Simulation summary

compound  system  theory  remark  log10 of the equilibrium fractional coverage by the intact molecule, ignoring reactions (400 °C)
a-SiO2 with an OH site density of 4.1 sites/nm²  MoO2Cl2 adsorbed on a full inhibitor layer of aniline (bound by aniline + OH* → C6H6N* + H2O; 3.4 per nm²), 1.45 nm² supercell, gas pressure 10 Pa  transition-state theory on rev-vdW-DF2//r²SCAN+rVV10  not checked against measurements; one patch of a glass that a learned potential made; the slab has a lower form; with estimated vibrations  -9.6